Calculated properties

r²SCAN+rVV10 gives a rutile RuO<sub>2</sub>(110)/trigonal Ge<sub>2</sub>Sb<sub>2</sub>Te<sub>5</sub>(0001) junction a minimum interfacial distance of 2.37 Å and an interface dipole (ID) of 0.818 eV. r²SCAN+rVV10 gives a cubic TiN(100)/cubic HfPdSn(100) junction a minimum interfacial distance of 2.08 Å and an interface dipole (ID) of -1.38 eV. r²SCAN+rVV10 predicts that a hexagonal Pt<sub>2</sub>B(0001)/orthorhombic Si<sub>2</sub>N<sub>2</sub>O(010) junction has a minimum interfacial distance of 2.08 Å and an interface dipole (ID) of -0.373 eV. r²SCAN+rVV10 gives Fm-3m Co(100) on P63mc AlN(10-10) a minimum interfacial distance of 2.05 Å and an interface dipole (ID) of 0.330 eV. r²SCAN+rVV10 gives Cmcm SrSn(010) on F-43m InSb(110) a minimum interfacial distance of 3.09 Å and an interface dipole (ID) of -2.25 eV. r²SCAN+rVV10 gives R32 Ni3S2(10-11) on Pnma ThS2(100) a minimum interfacial distance of 2.22 Å and an interface dipole (ID) of -0.440 eV. r²SCAN+rVV10 gives a hexagonal Re(0001)/cubic CaS(100) junction, fit 2 a minimum interfacial distance of 2.62 Å and an interface dipole (ID) of 2.52 eV. r²SCAN+rVV10 predicts that Pm-3m MgPd(111) on Pmn21 Cu2HgSiSe4(010) has a minimum interfacial distance of 2.54 Å and an interface dipole (ID) of -0.166 eV. r²SCAN+rVV10 predicts that a fcc Al(110)/tetragonal CaMoO<sub>4</sub>(112) junction has a minimum interfacial distance of 1.82 Å and an interface dipole (ID) of 0.123 eV. r²SCAN+rVV10 predicts that P63/mcm Mn5Ge3(0001) on P42/nmc HfO2(101) has a minimum interfacial distance of 1.94 Å and an interface dipole (ID) of -0.0689 eV. r²SCAN+rVV10 gives a cubic Ir(100)/orthorhombic MgGeN<sub>2</sub>(010) junction a minimum interfacial distance of 2.06 Å and an interface dipole (ID) of 1.53 eV. r²SCAN+rVV10 gives a rhombohedral Ti<sub>2</sub>O<sub>3</sub>(11-20)/rhombohedral Ni<sub>3</sub>Se<sub>2</sub>(11-20) junction a minimum interfacial distance of 1.84 Å and a contact potential across the interface of -0.645 eV. r²SCAN+rVV10 gives an α2-Ti<sub>3</sub>Al(0001)/trigonal HfS<sub>2</sub>(0001) junction a minimum interfacial distance of 2.34 Å and an interface dipole (ID) of -0.712 eV. r²SCAN+rVV10 gives a tetragonal MgF<sub>2</sub>(100)/trigonal SiO<sub>2</sub>(01-11) junction a minimum interfacial distance of 1.62 Å. r²SCAN+rVV10 gives a hexagonal NbSe<sub>2</sub>(0001)/orthorhombic Ag<sub>3</sub>PSe<sub>4</sub>(110) junction a minimum interfacial distance of 2.57 Å and an interface dipole (ID) of 0.359 eV. r²SCAN+rVV10 gives a tetragonal MnIr(101)/monoclinic La<sub>2</sub>Si<sub>2</sub>O<sub>7</sub>(001) junction a minimum interfacial distance of 1.97 Å and an interface dipole (ID) of 1.48 eV. r²SCAN+rVV10 gives a cubic ZrIr<sub>3</sub>(110)/cubic Li<sub>2</sub>AgSb(110) junction a minimum interfacial distance of 2.57 Å and an interface dipole (ID) of 0.779 eV. r²SCAN+rVV10 gives a tetragonal MnAl(101)/cubic VN(100) junction a minimum interfacial distance of 1.98 Å. r²SCAN+rVV10 predicts that P63/mmc AuSn(10-10) on Pnma YCuS2(100) has a minimum interfacial distance of 2.54 Å and an interface dipole (ID) of -0.257 eV. r²SCAN+rVV10 predicts that a tetragonal Sn(100)/rhombohedral Sb<sub>2</sub>Te<sub>3</sub>(0001) junction, fit 2 has a minimum interfacial distance of 3.33 Å and an interface dipole (ID) of -0.246 eV. r²SCAN+rVV10 gives a fcc Pd(100)/tetragonal La<sub>2</sub>O<sub>2</sub>Te(101) junction a minimum interfacial distance of 2.36 Å and an interface dipole (ID) of 3.40 eV. r²SCAN+rVV10 gives a cubic C(110)/orthorhombic Sc<sub>2</sub>S<sub>3</sub>(001) junction a minimum interfacial distance of 1.96 Å. r²SCAN+rVV10 predicts that a fcc Cu(100)/ferroelectric orthorhombic ZrO<sub>2</sub>(100) junction has a minimum interfacial distance of 2.01 Å and an interface dipole (ID) of 0.169 eV. r²SCAN+rVV10 gives a hexagonal NbAu<sub>2</sub>(10-11)/cubic InSb(110) junction a minimum interfacial distance of 2.63 Å and an interface dipole (ID) of 0.590 eV.